Computed values

- Si, Os interstitial, charge +1, spin 1/2, about D2d symmetry, nucleus: Si with 4 Si at 2.33 to 2.39 Å and 1 Os at 2.46 Å, 2.46 Å from the atom with the most spin, mean of 4 alike: r2SCAN on HSE06 geometries (remark: sensitive to the k-mesh; the isotropic part lacks core polarization) isotropic part of the ²⁹Si hyperfine tensor -19.8 MHz, anisotropic ²⁹Si hyperfine constant b (A∥ = a + 2b) -10.3 MHz
- 4H-SiC in P6$_3$mc, silicon–carbon divacancy ($\mathrm{V_{Si}}$–$\mathrm{V_{C}}$), 4H polytype, charge 0, spin 1, on the hexagonal site of Si and the quasi-cubic site of C, about Cs symmetry, nucleus: Si with 4 C at 1.83 to 1.91 Å, 1.83 Å from the atom with the most spin, mean of 2 alike, the highest in isotropic coupling's size of 3 such: r2SCAN on HSE06 geometries (remark: the ground state is unsure; the isotropic part lacks core polarization) isotropic part of the ²⁹Si hyperfine tensor 12.1 MHz, anisotropic ²⁹Si hyperfine constant b (A∥ = a + 2b) -0.29 MHz